First-principles data

antipolar orthorhombic (Pbca) Hf0.5Zr0.5O2 doped with 6.25 cat.% Y, charge-compensated by oxygen vacancies on 1.56% of the O sites, -2% biaxial strain relative to the polar phase's (111) plane, lowest-energy orientation for this phase, one Hf15Zr15Y2O63 SQS cell by HSE06 on r²SCAN+rVV10 geometries (remark: not checked against measurements) → calculated bandgap energy (counting any defect levels) 4.93 eV
polar orthorhombic (Pca21) HfO2 with In on 6.25% of the cation sites and Ta on 6.25% of the cation sites, stress-free, one quasi-random Hf28In2Ta2O64 cell by HSE06 on r²SCAN+rVV10 geometries (remark: not checked against measurements) → calculated bandgap energy (counting any defect levels) 5.40 eV
BaZrO3 with the perovskite structure, P-1 phase, (110) film, biaxial strain of 0% by DFT (PBEsol) (remark: not checked against measurements; its symmetry isn't settled) → calculated bandgap energy 3.25 eV
La-Nb co-doped m-ZrO2 (P21/c), 3.12 cat% La and 3.12 cat% Nb, zero pressure, one Zr30LaNbO64 SQS by HSE06 on r²SCAN+rVV10 geometries (remark: not checked against measurements) → calculated bandgap energy (counting any defect levels) 4.60 eV
TiO2 in the anatase structure with 1 interstitial Ga accompanying 3 Ga-for-Ti substitution per 12 formula units, most stable of the configurations tested, unstressed, P1 space group by r²SCAN+rVV10 (remark: not checked against measurements) → calculated bandgap energy 2.79 eV
indium- and tantalum-codoped Hf0.5Zr0.5O2, space group Pbcn (No. 60), cation-site fractions 12.5% In and 12.5% Ta, zero pressure, one Hf12Zr12In4Ta4O64 SQS by HSE06 on r²SCAN+rVV10 geometries (remark: not checked against measurements) → calculated bandgap energy (counting any defect levels) 5.59 eV
wurtzite GaN co-doped with Mg (12.5% of cation sites) and Si (12.5% of cation sites), stress-free, one Ga36Mg6Si6N48 SQS, most favourable unconstrained ferroelectric reversal path identified in a cell of 48 f.u. by HSE06 on r²SCAN+rVV10 geometries → calculated bandgap energy (at the transition state) 2.96 eV
layer-ordered B-substituted AlN (layered hexagonal, no buckling allowed, 16.7 cation% B in total, all in alternate basal planes), fully relaxed Al40B8N48 supercell by DFT-LDA (remark: the same calculation in HSE06 missed its lab check) → calculated bandgap energy (counting any defect levels) 2.98 eV
cubic zinc-blende Al0.83Sc0.17N with 4.17% of the cations substituted by Gd, zero pressure, one Al38Sc8Gd2N48 SQS by r²SCAN+rVV10 (remark: the same calculation in HSE06 missed its lab check; 4f levels left out) → calculated bandgap energy (counting any defect levels) 3.18 eV
wurtzite GaN with Ca on 8.33% of the cation sites and Ta on 4.17% of the cation sites, stress-free, one quasi-random Ga42Ca4Ta2N48 cell by HSE06 on r²SCAN+rVV10 geometries (remark: this method missed its lab check) → calculated bandgap energy (counting any defect levels) 2.81 eV
wurtzite-structure AlN with 6.25% cation-site occupancy by hafnium and 2.08% charge-compensating metal-site vacancies, (0001)-oriented film at -3% biaxial strain, single Al44Hf3N48 special quasirandom structure by HSE06 on r²SCAN+rVV10 geometries (remark: this method missed its lab check) → calculated bandgap energy (counting any defect levels) 3.93 eV
ilmenite-type SrTiO3, stress-free, space group R-3 by HSE06 on r²SCAN+rVV10 geometries (remark: not checked against measurements; the ilmenite-type cell's phonons weren't tested) → calculated bandgap energy 5.46 eV
monoclinic (P21/c) Hf0.5Zr0.5O2 with Al on 6.25% of the cation sites, Ce on 3.12% of the cation sites and compensating vacancies on 1.56% of the O sites, stress-free, one quasi-random Zr15Hf14Al2CeO63 cell by r²SCAN+rVV10 (remark: not checked against measurements) → calculated bandgap energy (counting any defect levels) 2.30 eV
polar orthorhombic ZrO2 with Si substituting for 6.25% of the cations, 0% biaxial strain relative to the polar phase's (001) plane, lowest-energy orientation for this phase, one Zr30Si2O64 SQS cell by DFT-LDA (remark: not checked against measurements) → calculated bandgap energy (counting any defect levels) 3.77 eV
stack of MoSe2, WSe2 and WSe2 (bottom to top) in AbA CaC BcB stacking, stacking order: bottom → top, anions: uppercase, in-plane lattices: strained to match by optB86b-vdW (remark: not checked against measurements) → calculated bandgap energy 1.14 eV
polar orthorhombic (Pca21) HfO2 with Ni on 3.12% of the cation sites and compensating vacancies on 1.56% of the O sites, stress-free, one Hf31NiO63 SQS, most favourable unconstrained ferroelectric reversal path identified in a cell of 32 f.u. by HSE06 on r²SCAN+rVV10 geometries → calculated bandgap energy (at the transition state) 4.52 eV
three-layer MoS2/MoS2/WS2 van der Waals heterostructure in the AbA BaB AcA configuration (listed from the bottom up), stacking order: bottom → top, anions: uppercase, in-plane lattices: strained to match by rev-vdW-DF2 (remark: not checked against measurements) → calculated bandgap energy 1.05 eV
monoclinic (P21/c) HfO2 with Al on 12.5% of the cation sites and compensating vacancies on 3.12% of the O sites, with the dopants filling adjacent cation planes in turn, normal to the polar phase's b axis, stress-free, Hf28Al4O62 cell by hybrid DFT (HSE06) (remark: not checked against measurements) → calculated bandgap energy (counting any defect levels) 5.79 eV
bilayer α-In2Se3 with AcBbA BcCaB stacking (tetrahedral sides facing each other), biaxial strain ε = -4%, site order: bottom to top, uppercase = anion by HSE06 on r²SCAN+rVV10 geometries (remark: not checked against measurements; a layer's own planes slip at some shifts, so it may keep its form only by symmetry) → calculated bandgap energy 1.28 eV
polar orthorhombic ZrO2 with Ti substituting for 6.25% of the cations, (111) layer under equibiaxial strain of -1%, one Zr30Ti2O64 special quasi-random cell, domain-wall-free switching with interchange of spacer and polar sublayers by HSE06 on r²SCAN+rVV10 geometries → calculated bandgap energy (at the transition state) 4.77 eV
wurtzite GaN co-doped with Ca (4.17% of cation sites) and Hf (4.17% of cation sites), zero pressure, one Ga44Ca2Hf2N48 SQS by HSE06 on r²SCAN+rVV10 geometries (remark: this method missed its lab check) → calculated bandgap energy (counting any defect levels) 3.16 eV
tetragonal (P42/nmc) ZrO2 with Gd on 6.25% of the cation sites and compensating vacancies on 1.56% of the O sites, clamped to the polar phase's (111) plane at -2% biaxial strain, in its own lowest orientation, one quasi-random Zr30Gd2O63 cell by r²SCAN+rVV10 (remark: not checked against measurements; 4f levels left out) → calculated bandgap energy (counting any defect levels) 4.56 eV
tetragonal (P42/nmc) HfO2 with Ca on 6.25% of the cation sites and compensating vacancies on 3.12% of the O sites, stress-free, one quasi-random Hf30Ca2O62 cell by r²SCAN+rVV10 (remark: not checked against measurements; the tetragonal cell is distorted, and is tetragonal only on average) → calculated bandgap energy (counting any defect levels) 4.72 eV
wurtzite GaN doped with 8.33% Lu on the cation sites, (0001)-oriented film at +3% biaxial strain, single Ga44Lu4N48 special quasirandom structure by HSE06 on r²SCAN+rVV10 geometries (remark: this method missed its lab check) → calculated bandgap energy (counting any defect levels) 2.80 eV